Computed values

crystal & symmetry & method & surface energy γ [J/m^2] \\
\hline
cubic AsTeBr(110) surface & F$\bar{4}$3m & r2SCAN+rVV10 & 0.23 \\